Calculated properties

* Zn$_2$PCl [#115], on the lattice of Ni2PCl: PBE lowest optical-branch frequency at the BZ center (negative for an imaginary mode) -87.24 cm⁻¹
* InScY$_2$N$_4$ [#139]: PET-OMAD-S+D3(BJ) (machine-learned potential) lowest optical-branch frequency at the BZ center (negative for an imaginary mode) 118.5 cm⁻¹
* BaSnHf2O6 [P4/mmm]: PBE lowest optical-branch frequency at the BZ center (negative for an imaginary mode) -125.9 cm⁻¹
* RuCo$_2$Si [#225]: PBEsol lowest optical-branch frequency at the BZ center (negative for an imaginary mode) 173.6 cm⁻¹
* Al$_3$Ga$_2$Ni$_5$ [#123]: PET-OMat-S (machine-learned potential) lowest optical-branch frequency at the BZ center (negative for an imaginary mode) 80.51 cm⁻¹
* WTi [#221], +0.5% biaxial strain in the (001) plane: PBEsol lowest optical-branch frequency at the BZ center (negative for an imaginary mode) 243.2 cm⁻¹
* Sn$_2$Au$_3$Pd$_3$ [#166]: PET-OMat-S (machine-learned potential) lowest optical-branch frequency at the BZ center (negative for an imaginary mode) 26.87 cm⁻¹
* Al3PAs2 [P3m1], at 2 GPa: PBEsol lowest optical-branch frequency at the BZ center (negative for an imaginary mode) 62.70 cm⁻¹, average high-frequency dielectric constant 9.014
* rutile magnesium fluoride, -1% biaxial strain in the (001) plane: PBE lowest optical-branch frequency at the BZ center (negative for an imaginary mode) 84.27 cm⁻¹, average high-frequency dielectric constant 1.975, long-wavelength refractive index n$_∞$ averaged over polarisation directions 1.405, signed birefringence (n$_ε$ − n$_ω$) 0.014 [experiment: unstrained MgF2 (P42/mnm): refractive index 1.378 (293 K), size of the birefringence 0.012 (single crystal, at 589.3 nm); unstrained MgF2 (rutile, P42/mnm): electronic permittivity 1.9]
* AuSbTe$_2$ [#166]: MACE-MPA-0 (machine-learned potential) lowest optical-branch frequency at the BZ center (negative for an imaginary mode) 51.14 cm⁻¹
* L10 CuNi: r²SCAN lowest optical-branch frequency at the BZ center (negative for an imaginary mode) 200.4 cm⁻¹
* Sr2NbSnO6 [I4/m]: MACE-MPA-0 (machine-learned potential) lowest optical-branch frequency at the BZ center (negative for an imaginary mode) -80.15 cm⁻¹
* HfPbH$_6$ [#166]: PET-OMat-S (machine-learned potential) lowest optical-branch frequency at the BZ center (negative for an imaginary mode) -37.83 cm⁻¹
* molybdenum phosphide [#187], -3% biaxial strain in the (10-10) plane: revPBE lowest optical-branch frequency at the BZ center (negative for an imaginary mode) 411.0 cm⁻¹
* LiInS2 [P3m1]: PBE lowest optical-branch frequency at the BZ center (negative for an imaginary mode) 58.75 cm⁻¹
* KAuTe5 [Ibam]: MACE-MPA-0+D3(BJ) (machine-learned potential) (remark: doubtful: it relaxed to a cell whose proportions differ from the given one's by over 8%) lowest optical-branch frequency at the BZ center (negative for an imaginary mode) -27.03 cm⁻¹
* cubic scandium nitride, -1.2% uniaxial strain along [110]: PET-MAD-S 1.6 (machine-learned potential) lowest optical-branch frequency at the BZ center (negative for an imaginary mode) 357.6 cm⁻¹
* wurtzite SiGe [P63mc], -2.4% uniaxial strain along [11-20]: PBEsol lowest optical-branch frequency at the BZ center (negative for an imaginary mode) 66.90 cm⁻¹
* Mg$_6$CdSe$_2$Te$_5$ [#160]: MACE-MPA-0 (machine-learned potential) lowest optical-branch frequency at the BZ center (negative for an imaginary mode) 18.41 cm⁻¹
* GaAl4P5 [Imm2], at 1 GPa: PBEsol lowest optical-branch frequency at the BZ center (negative for an imaginary mode) 88.07 cm⁻¹, average high-frequency dielectric constant 8.729, long-wavelength refractive index n$_∞$ averaged over polarisation directions 2.955
* hexagonal close-packed ruthenium, -1% biaxial strain in the (0001) plane: GFN1-xTB (tight binding) lowest optical-branch frequency at the BZ center (negative for an imaginary mode) 159.5 cm⁻¹
* HfZnNa$_2$O$_4$ [#12], +1.2% shear strain between [010] and [100]: r²SCAN lowest optical-branch frequency at the BZ center (negative for an imaginary mode) 108.0 cm⁻¹
* InBNSb [#156], -1.2% biaxial strain in the (0001) plane: r²SCAN lowest optical-branch frequency at the BZ center (negative for an imaginary mode) 69.22 cm⁻¹
* LaCsSi$_4$ [#47]: PET-OMat-S (machine-learned potential) lowest optical-branch frequency at the BZ center (negative for an imaginary mode) 45.71 cm⁻¹